Simulation summary

Q: What does optB88-vdW//r2SCAN+rVV10 give for the reaction O-[C3H9Si]* + HfCp(OMe)3 → O-Hf(C5H5)(OMe)2* + [C3H9Si]OMe (HfCp(OMe)3 = (cyclopentadienyl)trimethoxohafnium) at a full inhibitor layer of (dimethylamino)trimethylsilane (bound by SiMe3(NMe2) + H* → SiC3H9* + C2H7N; 2.5 per nm²) on amorphous HfO2 with 6.7 OH per nm² (1.19 nm² cell) (remark: not checked against measurements; from a constrained structure, not a true saddle; one patch of a glass that a learned potential made)?
A: The transition-state energy (relative to the separated reactants) is 0.12 eV and the activation barrier (from the adsorbed state) is 1.28 eV.

Q: What does r2SCAN+rVV10 give for the reaction Ru(EtCp)(dmpd) → C14H19Ru* + H* (by C-H scission; Ru(EtCp)(dmpd) = (2,4-dimethylpentadienyl)(ethylcyclopentadienyl)ruthenium) at a full inhibitor layer of ethanol (bound by EtOH → C2H5O* + ½ H2; 5.7 per nm²) on clean (0001) facet of Ru (1.57 nm² cell) (remark: not checked against measurements; an unconfirmed saddle; the inhibitors move aside, over an unknown barrier)?
A: The transition-state energy (relative to the separated reactants) is 1.10 eV, the activation barrier (from the adsorbed state) is 1.71 eV and the shift of the transition-state energy by the inhibitor (inhibited less uninhibited surface, each at its best site) is 2.75 eV.

Q: What does rev-vdW-DF2//r2SCAN+rVV10 give for the reaction Ru(tmm)(CO)3 → Ru(tmm)(CO)2* + CO* (Ru(tmm)(CO)3 = tricarbonyl(trimethylenemethane)ruthenium) on β-Mo2N-type W2N(001), tetragonal, bare (1.46 nm² cell) (remark: r2SCAN+rVV10 missed its lab check on barriers; an unconfirmed saddle; its electronic state is in doubt; the saddle may be that of another motion; the slab has a lower form)?
A: The transition-state energy (relative to the separated reactants) is -3.59 eV.

Task: estimate the RPBE//r2SCAN+rVV10 result for the reaction C6H13S* + H2 → HexSH + H* at a full inhibitor layer of hexanethiol (bound by HexSH → C6H13S* + ½ H2; 5.6 per nm²) on pristine TiN(100) (1.78 nm² cell) (remark: r2SCAN+rVV10 missed its lab check on layers' densities and losses; a higher saddle may lie on the way).
Answer: transition-state energy (relative to the separated reactants) 1.27 eV and largest barrier from a minimum on the path itself 0.57 eV

Task: estimate the rev-vdW-DF2//r2SCAN+rVV10 result for the reaction Al(iBu)3 → C12H26Al* + H* (by C-H scission; Al(iBu)3 = triisobutylaluminium) at a full inhibitor layer of butanethiol (bound by BuSH → C4H9S* + ½ H2; 6.1 per nm²) on clean (110) facet of W (1.48 nm² cell) (remark: not checked against measurements; from a constrained structure, not a true saddle).
Answer: transition-state energy (relative to the separated reactants) 4.77 eV, activation barrier (from the adsorbed state) 5.26 eV and shift of the transition-state energy by the inhibitor (inhibited less uninhibited surface, each at its best site) 6.97 eV

Task: estimate the r2SCAN+rVV10 result for the reaction [C4H7O2]* + Ru(EtCp)2 → EtCp* + [C4H7O2]Ru(EtCp)* (Ru(EtCp)2 = bis(ethylcyclopentadienyl)ruthenium) at a full inhibitor layer of butanoic acid (bound by nPrCOOH → C4H7O2* + ½ H2; 6.1 per nm²) on bare Cu(111) (1.48 nm² cell) (remark: not checked against measurements; a surface atom is drawn up, over an unknown barrier; from a constrained structure, not a true saddle).
Answer: transition-state energy (relative to the separated reactants) 7.07 eV and activation barrier (from the adsorbed state) 7.59 eV

Task: estimate the rev-vdW-DF2//r2SCAN+rVV10 result for the reaction [C7H5O2]* + MoO2Cl2 → Cl* + [C7H5O2]MoO2Cl at a full inhibitor layer of benzoic acid (bound by PhCOOH + NH2* → C7H5O2* + NH3; 4.3 per nm²), less one molecule per cell, on amorphous Si3N4 surface with 4.3 NH2 nm⁻² and 4.3 NH nm⁻² (1.16 nm² cell) (remark: not checked against measurements; an unconfirmed saddle; its edge-sharing tetrahedra may be unusually reactive; one patch of a glass that a learned potential made; the slab has a lower form).
Answer: transition-state energy (relative to the separated reactants) 1.45 eV and activation barrier (from the adsorbed state) 1.97 eV

Q: What does optB88-vdW//r2SCAN+rVV10 give for the reaction O-H* + AlMe2(OiPr) → O-AlMe2* + iPrOH (AlMe2(OiPr) = isopropoxodimethylaluminium) at a full inhibitor layer of (dimethylamino)trimethylsilane (bound by SiMe3(NMe2) + H* → SiC3H9* + C2H7N; 2.7 per nm²) on a-Al2O3 slab with 7.2 surface OH per nm² (1.11 nm² cell) (remark: not checked against measurements; one patch of a glass that a learned potential made; the slab has a lower form; the top may be a constrained point on the way into the layer)?
A: The transition-state energy (relative to the separated reactants) is -0.33 eV and the activation barrier (from the adsorbed state) is 1.03 eV.